First-principles data

## Ca(SCN)2 (calcium thiocyanate) (space group P-42_1m), gap: HSE06, wavelength: 546, thickness: 500
r2SCAN with independent particles and HSE06's gap, at 546 nm results
refractive index n at 546 nm (below the direct band gap): 2.05
double refraction at 546 nm (if that is longer than the direct-gap wavelength): 0.837